DFT results

rVV10 gives orthorhombic C5H10CdN4O4S2 [P2_12_12_1, no. 19] (at 2 GPa) an electron band mass of 3.66 m_e.
MEAM (force field) gives rhombohedral Mn2Ni3 intermetallic [R-3m, no. 166] (-3.6% biaxial strain in the (10-10) plane) an elastic strain energy of 27.07 meV/atom and an average in-plane normal stress (+ tensile, − compressive) of -10.97 GPa.